* TaAs (space group I41md), free-standing [100] NW (diameter 1.64 nm), modeled as a periodic Ta21As21 cell of 42 atoms: RPBE on rescaled r²SCAN geometries (remark: partly reconstructed from the ideal cut; functionals differ widely on its moments; its moments gain little, and may vanish with more k-points) largest local magnetic moment on any atom 0.11 μB, lowest site magnetic moment (largest moment taken as positive) -0.02 μB, summed site magnetic moments Σm_i per 42-atom cell 0.24 μB
* InGaZnO4 (amorphous), O atom (bonded to 2 In, 1 Ga and 1 Zn; 2.87 Å from the defect) at interstitial H (charge +1; as a hydroxyl; nearest metals Zn at 2.2 Å, In at 2.6 Å, Ga at 2.7 Å, In at 2.8 Å and Ga at 2.9 Å): DFT (r2SCAN) (remark: not checked against measurements; a learned potential made the glass; without the cell's charged background, about 0.2 eV higher per unit of positive charge; with the core hole its sign may differ) O 1s binding energy shift in the initial-state approximation, relative to the O mean in the pristine film 0.64 eV, initial-state O 1s core-level binding energy shift relative to the same atom in the defect-free structure -0.11 eV
* TiIrSi (space group Pnma), crystal structure from r2SCAN, cell edges b, a, c in order of increasing length: LAK + Boltzmann transport with a constant mean free path (remark: not checked against measurements) transverse orbital magnetoresistance Δρ/ρ at Bλ = 100 T nm (averaged over three axes) 1.0 %, transverse orbital magnetoresistance Δρ/ρ at Bλ = 1000 T nm (averaged over three axes) 38 %, orbital Δρ/ρ (B ∥ I, three-axis average, Bℓ = 100 T nm) 0.69 %, orbital Δρ/ρ (B ∥ I, three-axis average, Bℓ = 1000 T nm) 20 %
* O2 adsorbed on bare rutile-phase SnO2(110), molecular adsorption, coverage 0.78 nm⁻²: r²SCAN+rVV10 adsorbate net charge from Bader analysis 0.00 e, vacuum level shift upon adsorption -0.23 eV, adsorbate magnetic moment, Hirshfeld spin analysis, magnitude 1.92 μB